Calculated properties

Q: What does r2SCAN ΔSCF give for a hydrogen interstitial adjacent to a vacancy on the arsenic sublattice in CuAu-I ordered In0.5Ga0.5As (P-4m2) (In and Ga in alternate (001) planes (the real alloy is mostly random), charge 0, atom: As with 2 Ga at 2.41 to 2.49 Å and 2 In at 2.65 to 2.66 Å, 4.0 Å from the defect) (remark: such values missed their lab check; one k-point can split like atoms by about 0.3 eV)?
A: The core-level As 3d binding-energy shift (relative to the perfect crystal) is 0.22 eV, the initial-state part of the As 3d shift (relative to the perfect crystal) is 0.24 eV and the final-state (screening) part of the As 3d shift (relative to the perfect crystal) is -0.02 eV.

Q: What does harmonic transition-state theory on RPBE//rev-vdW-DF2 give for the reaction Ru(EtCp)(dmpd)* + O* → Ru(EtCp)* + CH3C(CH2)CHC(CH2)(CH3)O* on Ru(10-15) (dmpd: 2,4-dimethylpentadienyl) (remark: the saddle is only one stage's, and another may be higher; a lower path, on which other bonds change too, may exist; the barrier may be far too high, as the path may not begin at the reactant's lowest pose; DFT didn't follow the whole path)?
A: The log10 of the forward rate constant in s⁻¹ (200 °C, per site at unit coverages) is -29.0, the log10 of the forward rate constant in s⁻¹ (300 °C, per site at unit coverages) is -21.8, the log10 of the forward rate constant in s⁻¹ (400 °C, per site at unit coverages) is -16.7 and the log10 of the backward rate constant in s⁻¹ (300 °C, per site at unit coverages) is -21.7.